H3PO4 attack on an Al(OH)F(H2O)-OAl(OH)2(H2O) cluster representing Al2O3 with Al–O bond rupture in aqueous medium (microsolvated by 3 extra waters, 1 mol/L etchant, metal binds the entering ligand first) was studied in ωB97M-V/SMD//B3LYP-D4 (remark: this method missed its lab check; the metal has fewer neighbors than in many solids, so may react far more easily than its film; the metal may hold too few waters; ωB97M-V's barriers on metals are below measured ones; forms with a further bridge, which can be much lower, were left out), where its Gibbs free energy barrier at 25 °C (largest rise from the reactants or any preceding minimum) equals 46.1 kJ mol⁻¹ and its lg(k/s⁻¹) per bond from Eyring theory at 25 °C and c(etchant) = 1 mol/L equals 4.7.